DFT-PBEsol predicts that the (100) surface of Ag4Zn5 (space group I4/mmm) (4.1 Å film) has a work function φ of 4.06 eV. r2SCAN-L predicts that Hf6PtAl2 (space group P-62m) has a DOS near E$_F$ (about ±0.4 eV) of 0.819 states/eV per atom. DFT-r2SCAN gives a neutral Rh-on-Au antisite in Mg2RhAu4 (space group I4/mmm) (28-atom cell) a DOS near E$_F$ (about ±0.4 eV) of 0.459 states/eV per atom. DFT-HSE06 gives the lithium thallium iodide Li$_2$TlI$_3$ (space group No. 115) (remark: doubtful) a reciprocal of the direction-averaged inverse hole effective mass of 0.900 mₑ.